Computed values

Compound  Symmetry  Case  Functional  Phonon frequency at which cumulative κ_lat reaches 50% of the total [1/cm]  Phonon frequency at which cumulative κ_lat reaches 90% of the total [1/cm]
rhombohedral Ga4ZnAs4S  R3m  at 600 K  DFT (r2SCAN)  49  111